Simulation summary

Task: estimate the hybrid DFT (HSE06) result for MgLa2Al [Fm-3m].
Answer: density of states within about 0.2 eV of the Fermi level 0.586 states/eV per atom and mean Fermi velocity 3.145 10⁵ m/s

Q: What does TPSS give for TiRu2 [Fd-3m] (on the lattice of TiCo2)?
A: The density of states within about 0.2 eV of the Fermi level is 0.960 states/eV per atom.

Q: What does DFT (LDA) give for TiRh2Li [P4/mmm] (on the lattice of TiRh2Zn)?
A: The density of states within about 0.2 eV of the Fermi level is 0.425 states/eV per atom and the mean Fermi velocity is 5.522 10⁵ m/s.

Q: What does HSE12s give for Y2Si3Al3 [Pmmm] (on the lattice of Y2Ga3Al3) (remark: doubtful: the k-mesh, or the interpolation on it, may be too coarse)?
A: The density of states within about 0.2 eV of the Fermi level is 0.450 states/eV per atom.